First-principles data

r²SCAN+rVV10 gives VAg3S4 [P-43m, cubic] a highest NQR line (S) of 0.490 MHz.
r²SCAN+rVV10 predicts that BiNaFr2Br6 [Fm-3m, cubic] has a highest NQR line (Br) of 79.0 MHz.